Computed values

InBe$_{2}$LiTe$_{4}$ in I$\bar{4}$ by HSEsol → theoretical band gap 2.02 eV
InBiBa$_{2}$Se$_{5}$ in Cmc2$_{1}$ by DFT-HSE06 → theoretical least direct gap 2.10 eV
Bi$_{2}$AuBa$_{2}$ in Ibam by DFT-r2SCAN → volume 39.0 Å³ per atom
V$_{2}$NaHSe$_{2}$ in C2/m, transition: Néel by r2SCAN linear response → Curie-Weiss temperature by linear response -1387 K, magnon bandwidth by linear response 422 meV, magnon speed by linear response 119.7 km/s
EuZr(PO4)2 in C2/m by DFT-r2SCAN → energy of formation -3.02 eV per atom
thallium cadmium fluoride (TlCdF$_{3}$) in I4/mcm by DFT-PBE → net moment 0.00 μB per atom
FeMnBaKS$_{4}$ in C2 by DFT-r2SCAN → largest atomic moment 3.62 μB, magnetisation 0.00 T, lead of parallel spins over the best other order -526.8 meV per magnetic atom
MoVNbTiC$_{4}$ in P3m1 by DFT-r2SCAN → bulk modulus 308 GPa
Co$_{7}$Na$_{5}$F$_{24}$ in P$\bar{1}$ by r2SCAN+U → density 3.68 g/cm³
CuYSe$_{2}$ in P3m1 by DFT-r2SCAN → electronic permittivity by r2SCAN 8.57
Co$_{3}$FeO$_{8}$H$_{4}$ in Cm by DFT-r2SCAN → net moment 0.31 μB per atom
GaLiAs$_{2}$O$_{7}$ in C2 by DFT-r2SCAN → volume 11.3 Å³ per atom